{"compound": "AuPd₂Se₃", "space_group": "P3̄m1", "system": "neutral Pd self-interstitial (Pdᵢ), 36-atom cell, from the pure elements", "method": "HSE06", "remark": "doubtful: it includes the strain energy of another functional's geometry", "defect formation energy [eV]": -0.31}
{"compound": "Sn₃Cu₂AuNi₆", "space_group": "I4/mmm", "system": "neutral Sn antisite on the Cu site (Sn_Cu), 24-atom cell, from the pure elements", "method": "LDA", "remark": "doubtful: it includes the strain energy of another functional's geometry", "defect formation energy [eV]": 0.57}
{"compound": "NaRb₅O₂Te", "space_group": "P4/mmm", "system": "neutral O vacancy (V_O), 36-atom cell, from the pure elements", "method": "r²SCAN", "defect formation energy [eV]": 2.98}
{"compound": "Al₄Ga₃BN₈", "space_group": "Cm", "system": "neutral Ga antisite on the Al site (Ga_Al) (site 2 of 3), 32-atom cell, from the pure elements", "method": "SevenNet-l3i5 (machine-learned potential)", "defect formation energy [eV]": 1.99}
{"compound": "CoMg₄", "space_group": "I4/m", "system": "neutral Co vacancy (V_Co), 60-atom cell, Co-rich", "method": "BEEF-vdW", "remark": "doubtful: it includes the strain energy of another functional's geometry", "defect formation energy [eV]": 0.36}
{"compound": "Rh₁₂Ce₄Si", "space_group": "Im3̄m", "system": "neutral Rh antisite on the Ce site (Rh_Ce), 34-atom cell, from the pure elements", "method": "r²SCAN", "defect formation energy [eV]": 3.95}
{"compound": "Ge₄SSeTe₂", "space_group": "R3m", "system": "neutral Ge antisite on the S site (Ge_S), 32-atom cell, from the pure elements", "method": "PBEsol", "defect formation energy [eV]": 1.39}
{"compound": "AlZn₇Ca₂", "space_group": "P4̄m2", "system": "neutral Ca self-interstitial (Caᵢ), 30-atom cell, from the pure elements", "method": "r²SCAN", "remark": "doubtful", "defect formation energy [eV]": 1.75}
{"compound": "Ca3Ni8In", "space_group": "R3m", "system": "neutral Ni vacancy (site 3 of 4), 36-atom cell, from the pure elements", "method": "PBEsol", "defect formation energy [eV]": 1.44}
{"compound": "Al₃InAs₃Sb", "space_group": "R3m", "system": "neutral As self-interstitial (Asᵢ), 32-atom cell, from the pure elements", "method": "optPBE-vdW", "defect formation energy [eV]": 2.83}
{"compound": "ZnCd₅Se₆", "space_group": "P1", "system": "neutral Se vacancy (V_Se) (site 5 of 6), 24-atom cell, from the pure elements", "method": "PBEsol", "defect formation energy [eV]": 2.57}
{"compound": "Rh₅IrMo₂", "space_group": "Amm2", "system": "neutral Mo antisite on the Rh site (Mo_Rh) (site 2 of 3), 32-atom cell, from the pure elements", "method": "MACE-MPA-0 (machine-learned potential)", "defect formation energy [eV]": 0.18}
{"compound": "NiCoY₂B₂N₂", "space_group": "P4̄m2", "system": "neutral Ni vacancy (V_Ni), 32-atom cell, from the pure elements", "method": "PBEsol", "defect formation energy [eV]": 2.95}
{"compound": "Pt₅Y₂Si₂", "space_group": "P4/mmm", "system": "neutral Y vacancy (V_Y) (12-fold site), 36-atom cell, from the pure elements", "method": "r²SCAN", "defect formation energy [eV]": 4.91}
{"compound": "Sr10Si10O", "space_group": "C2/m", "system": "neutral N interstitial, 42-atom cell, from the pure elements", "method": "HSE06", "remark": "doubtful: it includes the strain energy of another functional's geometry", "defect formation energy [eV]": -0.92}
{"compound": "Ga₃CuPd₄Y₂", "space_group": "P4̄m2", "system": "neutral Cu antisite on the Ga site (Cu_Ga) (5-fold site), 40-atom cell, from the pure elements", "method": "r²SCAN", "defect formation energy [eV]": 1.23}
{"compound": "PbIn₂CaCl₆", "space_group": "R3", "system": "neutral In self-interstitial (Inᵢ), 30-atom cell, from the pure elements", "method": "r²SCAN", "defect formation energy [eV]": 1.11}
{"compound": "CrMoW", "space_group": "P3m1", "system": "neutral W vacancy (V_W) (14-fold site), 36-atom cell, from the pure elements", "method": "r²SCAN", "defect formation energy [eV]": 3.86}
{"compound": "MnTi3C2As2", "space_group": "P3m1", "system": "neutral Mn-on-As antisite (next to 6 Ti), 32-atom cell, from the pure elements", "method": "MACE-MPA-0 (machine-learned potential)", "defect formation energy [eV]": 1.96}
{"compound": "CoNi2Cu", "space_group": "I-4m2", "system": "neutral Ni vacancy (site 1 of 2), 36-atom cell, from the pure elements", "method": "PET-OMat-S (machine-learned potential)", "defect formation energy [eV]": 1.43}
{"compound": "Sn₂HfGeO₈", "space_group": "Immm", "system": "neutral O vacancy (V_O) (next to 1 Ge, 1 Hf and 1 Sn), 24-atom cell, from the pure elements", "method": "PBEsol", "defect formation energy [eV]": 4.09}
{"compound": "AlPd₃", "space_group": "P4/mbm", "system": "neutral interstitial H atom (Hᵢ), 32-atom cell, Al-rich", "method": "PBEsol", "defect formation energy [eV]": -0.48}
{"compound": "NaGeP", "space_group": "R3m", "system": "neutral Na self-interstitial (Naᵢ), 48-atom cell, from the pure elements", "method": "PET-OMat-S (machine-learned potential)", "defect formation energy [eV]": 0.92}
{"compound": "Sn₃AuPt₄Ca₂", "space_group": "P4̄m2", "system": "neutral Ca antisite on the Sn site (Ca_Sn) (5-fold site), 30-atom cell, from the pure elements", "method": "r²SCAN", "defect formation energy [eV]": 0.55}